- low-density amorphous InGaZnO₄ (mass density 5.24 g/cm³) containing an O_i defect, at a site where it rests at charge 0 as a peroxide ion, with O bonded to Ga at 1.99 Å, In at 2.21 Å, and O bonded to Zn at 2.07 Å, In at 2.25 Å, Zn at 2.29 Å: hybrid DFT (HSE06) (remark: a learned potential made the glass; not checked against measurements, and a related check on crystals missed; one site in one model; includes a lasting rearrangement of the glass) transition level above valence band (0/-2) 1.36 eV
- 3C-SiC (F-43m), Br on C's site: G0W0 from r²SCAN + r²SCAN relaxation energies (remark: an unsure finite-size correction; not converged with the cell's size; not checked against measurements) transition level above valence band (+3/+2) 1.43 eV
- c-diindium trioxide, vacancy on the indium sublattice, 6-fold O-coordinated In site, mean distance 2.19 Å, total magnetic moment 3 μB for q = +2 and 2 μB for q = +1: HISS (remark: the same atoms are lower as another defect; the spin is unsure; this method missed its lab check) transition level above valence band (+2/+1) 1.11 eV, transition level below conduction band (+2/+1) 2.44 eV
- hexagonal La2O3 (P-3m1), Co on La's site, in its lowest form at each charge: DFT (r2SCAN) (remark: not checked against measurements) transition level above valence band (-1/-2) 3.15 eV, pressure coefficient of the transition level's height above the valence band (-1/-2) 42 meV/GPa, pressure coefficient of the transition level's depth below the conduction band (-1/-2) -40 meV/GPa
- aluminium nitride, vacancy on the nitrogen sublattice, net spin moment: 1 μB for charge 0, 0 μB for charge -1: DD-r²SCAN (remark: the spin is unsure) transition level above valence band (0/-1) 5.46 eV, transition level below conduction band (0/-1) 1.19 eV
- one Zn atom dissolved in the fluorosilicate dielectric (SiOF) with 7% F, mean over the most stable site of each cell: r²SCAN+rVV10 on r²SCAN geometries (remark: not checked against measurements; the glass is a bond-switching model) transition level above valence band (+2/+1) 2.36 eV, transition level above valence band (+1/0) 2.51 eV
- an extra Mg atom in organosilicate glass (SiCOH) with one methyl group to each Si, mean over cells' lowest sites: DFT (r2SCAN) (remark: not checked against measurements; the glass is a bond-switching model) transition level above valence band (+2/0) 3.09 eV
- Ti adatom on the S side of free-standing monolayer Janus 2H-WSSe: dielectric-dependent range-separated hybrid r²SCAN (remark: such values missed their lab check) transition level above valence band (+2/+1) 0.56 eV, transition level below conduction band (+2/+1) 2.21 eV, transition level relative to the vacuum level (+2/+1) -5.56 eV, transition level above valence band (+1/0) 1.27 eV, transition level below conduction band (+1/0) 1.49 eV, transition level relative to the vacuum level (+1/0) -4.84 eV
- O interstitial in amorphous In-Ga-Zn-O (In:Ga:Zn = 10:1:1), site relaxing to an O–O peroxide dimer in the 0 charge state, with neighbors Ga at 1.87 Å and In at 2.24 Å on one end, two In at 2.21 and 2.30 Å on the other: hybrid DFT (HSE06) (remark: a learned potential made the glass; not checked against measurements, and a related check on crystals missed; one site in one model) transition level above valence band (0/-2) 1.78 eV
- an adatom of C on free-standing monolayer InSe: dielectric-dependent range-separated hybrid r²SCAN (remark: the same atoms are lower as another defect; such values missed their lab check) transition level above valence band (+1/0) 1.11 eV, transition level below conduction band (+1/0) 2.07 eV, transition level relative to the vacuum level (+1/0) -5.84 eV, transition level above valence band (0/-1) 2.22 eV, transition level below conduction band (0/-1) 0.96 eV, transition level relative to the vacuum level (0/-1) -4.72 eV
- HfZrO4 (Cmmm), P on Hf's site: hybrid DFT (HSE06) (remark: the host's gap may be too narrow; this method missed its lab check) transition level above valence band (+1/-1) 3.54 eV, transition level below conduction band (+1/-1) 1.78 eV
- diarsenic triselenide (C2/m), substitutional tin on the arsenic site, Wyckoff position 4i, 6-fold coordinated by Se, average bond length 2.68 Å: r²SCAN+rVV10 with HSE06 band edges (remark: may be too deep; only probably shallow; this method missed its lab check) transition level above valence band (+1/0) 0.96 eV, transition level below conduction band (+1/0) 0.10 eV
- zinc monoxide, substitutional rhodium on the zinc site: r²SCAN with HSE06 band edges (remark: less sure for a partly filled d or f shell; a charge may not be stable; an unsure finite-size correction; the host's gap may be too narrow) transition level above valence band (+3/+2) 0.26 eV, transition level below conduction band (+3/+2) 2.28 eV
- tungstenite (tungsten(IV) sulfide) (P6₃/mmc), carbon at an interstitial site: G0W0 from r²SCAN + r²SCAN+rVV10 relaxation energies (remark: a lower state may be missing; not converged with the cell's size; not checked against measurements) transition level above valence band (0/-1) 0.68 eV, transition level above valence band (-1/-2) 1.34 eV
- α-aluminum(III) oxide (R3̄c), silver at an interstitial site: r²SCAN with HSE06 band edges (remark: a lower state may be missing; the guest may have taken a host atom's site; less sure for a partly filled d or f shell; the host's gap may be too narrow) transition level above valence band (+2/+1) 2.76 eV, transition level below conduction band (+2/+1) 5.35 eV, transition level above valence band (+1/-1) 6.74 eV, transition level below conduction band (+1/-1) 1.37 eV
- ferroelectric lithium metatantalate (R3c), nickel at an interstitial site: hybrid DFT (HSE06) (remark: a lower state may be missing; less sure for a partly filled d or f shell; a charge may not be stable; the host's gap is unsure; this method missed its lab check) transition level above valence band (+1/0) 4.67 eV, transition level below conduction band (+1/0) 0.81 eV